Calculated properties

With HSEsol, we obtain for tetragonal YScCu₂O₂Se₂ in P4mm a theoretical Eg^dir of 2.249 eV. Calculations on In2Al2NP3 in Pmm2 (+3% uniaxial strain along [010], other dimensions held) with HISS yield a theoretical Eg^dir of 1.138 eV, a ΔE vs. the undeformed cell of 10.07 meV/atom and a stress along the uniaxial loading direction (positive for tension) of 5.342 GPa. With evGW0@r²SCAN, we obtain for K2Na2PbO4 in C2/m a theoretical Eg^dir of 2.413 eV. With hybrid DFT (HSE06), we obtain for monoclinic In₂Ti₂O₇ in C2/m a theoretical Eg^dir of 4.881 eV. With SOGGA, we obtain for scheelite SrWO4 in I41/a a theoretical Eg^dir of 4.489 eV. With TASK, we obtain for trigonal CaZn₂P₂ in P3̄m1 (+3% (0001) biaxial strain) a theoretical Eg^dir of 1.434 eV. Calculations on monoclinic HgCN₂ in P2₁/c (+1.5% (010) biaxial strain) with hybrid DFT (HSE06) yield a theoretical Eg^dir of 3.507 eV. Calculations on cubic Cs₂LiAlCl₆ in Fm3̄m with hybrid DFT (HSE06) yield a theoretical Eg^dir of 5.340 eV. Calculations on orthorhombic InGaAl₃P₅ in Imm2 with hybrid DFT (HSE06) yield a theoretical Eg^dir of 2.300 eV. With SCAN, we obtain for cubic ZrAuAl in F4̄3m (+2% (001) biaxial strain) a theoretical Eg^dir of 0.579 eV. Calculations on rhombohedral Pb₄GeSe₃Te₂ in R3m with DD-r²SCANH (remark: doubtful: the cells may differ in a second way, such as a distortion that only some of them made, so their differences needn't come from the stated change) yield a theoretical Eg^dir of 0.596 eV. Calculations on orthorhombic Ca₃SiF₂ in Cmcm with PBE0 yield a theoretical Eg^dir of 2.273 eV, an arithmetic mean of the Voigt and Reuss shear moduli of 27.68 GPa, an E_Hill of 69.24 GPa, an isotropic Poisson ratio (VRH) of 0.251, a polycrystalline longitudinal sound velocity of 5.891 km/s and a vt (polycrystal) of 3.398 km/s. With hybrid DFT (HSE06), we obtain for trigonal SnC in P3m1 (+1.6% (0001) biaxial strain) a theoretical Eg^dir of 1.426 eV. Calculations on rhombohedral RbKO in R3̄m with DFT (LDA) yield a theoretical Eg^dir of 1.730 eV. Calculations on tetragonal Na₂LiTaS₄ in P4̄2m (uniaxial strain ∥ [100]: -2%) with TPSSh yield a theoretical Eg^dir of 4.156 eV. With HSE06+D3(BJ), we obtain for rhombohedral As₂S₂Se in R3m (constrained to the Sb₂S₂Se lattice) a theoretical Eg^dir of 1.098 eV.